bare amorphous Al2O3, reaction Al* + BBr3(g) → [1 B in Al's place]* + AlBr3(g) at a top Al atom (originally bonded to 3 O), 1.11 nm² cell by rev-vdW-DF2//r2SCAN+rVV10 (remark: not checked against measurements; one patch of a glass that a learned potential made) -> ΔE_rxn of the conversion -1.68 eV
bare bixbyite Y2O3(111), reaction Y* + TaCl5(g) → [1 Ta in Y's place, with 2 Cl adsorbed]* + YCl3(g) at a top Y atom (originally bonded to 5 O), 1.94 nm² cell by HSE06-D3(BJ)//r2SCAN+rVV10 (remark: not checked against measurements) -> ΔE_rxn of the conversion -5.04 eV
bare wurtzite ZnO(10-10), reaction Zn* + TaF5(g) → [1 Ta in Zn's place, with 3 F adsorbed]* + ZnF2(g) at a top Zn atom (originally bonded to 3 O), 1.34 nm² cell by RPBE//r2SCAN+rVV10 (remark: not checked against measurements) -> ΔE_rxn of the conversion -0.07 eV
clean monoclinic HfO2(-111) surface, reaction Hf* + 2 Al(C2H5)3(g) → [2 Al in Hf's place, with 2 C2H5 adsorbed]* + Hf(C2H5)4(g) at a top Hf atom (originally bonded to 6 O), in-plane supercell area: 1.31 nm2 by RPBE//r2SCAN+rVV10 (remark: not checked against measurements; a state may be metastable) -> ΔE_rxn of the conversion 0.85 eV
pristine β-Ga2O3(010), reaction Ga* + BCl3(g) → [1 B in Ga's place]* + GaCl3(g) at a top Ga atom (originally bonded to 3 O), in-plane supercell area: 1.37 nm2 by ωB97M-V//r2SCAN+rVV10 (remark: not checked against measurements; the surface is metastable, as it has a lower form) -> ΔE_rxn of the conversion -2.46 eV
bare bixbyite In2O3(111), reaction In* + TaF5(g) → [1 Ta in In's place, with 2 F adsorbed]* + InF3(g) at a top In atom (originally bonded to 5 O), 1.78 nm² cell by r2SCAN+rVV10 (remark: not checked against measurements) -> ΔE_rxn of the conversion 0.49 eV
pristine (101) facet of anatase TiO2, reaction Ti* + SiCl4(g) → [1 Si in Ti's place]* + TiCl4(g) at a top Ti atom (originally bonded to 5 O), in-plane supercell area: 1.55 nm2 by ωB97M-V//r2SCAN+rVV10 (remark: not checked against measurements) -> ΔE_rxn of the conversion 0.15 eV